- Mn2FeNi (Pmm2): RPA@r²SCAN (remark: doubtful: it includes the strain energy of another functional's geometry) energy of mixing ΔE_mix (reference states: MnFe and MnNi, both in space group Pmmn) 1.980 meV atom⁻¹